First-principles data

Cs2CaF4 (space group I4/mmm), Rb substituting for Cs, 1 in 10 by rev-vdW-DF2 (remark: doubtful: it includes the strain energy of another functional's geometry) → substitution energy E_sub 0.13 eV
intermetallic YIrZn (space group Cmcm), Co on the Ir site (CoIr), 1-in-12 replacement by r²SCAN+rVV10 → substitution energy E_sub 1.71 eV